Computed values

PBE0@PBE run on TlBiS₂ in R-3m, no. 166, (11-20) slab, film thickness 8.2 Å finished: electron affinity = 2.8 eV